{"formula": "bare tungsten(110)", "case": "reaction MoO2(acac)2 → C10H13MoO6* + H* (by C-H scission; MoO2(acac)2 = bis(acetylacetonato)dioxomolybdenum) at a full inhibitor layer of (dimethylamino)trimethylsilane (bound by SiMe3(NMe2) → SiC5H14N* + ½ H2; 2.0 per nm²), less one molecule per cell,, cell footprint 1.48 nm², gas pressure set to 10 Pa", "xc": "transition-state theory on r²SCAN+rVV10", "remark": "not checked against measurements; with estimated vibrations", "log10 of the net rate per site in s⁻¹, ignoring competing reactions (150 °C)": 4.2, "log10 of the net rate per site in s⁻¹, ignoring competing reactions (250 °C)": 4.1, "log10 of the net rate per site in s⁻¹, ignoring competing reactions (350 °C)": 4.1}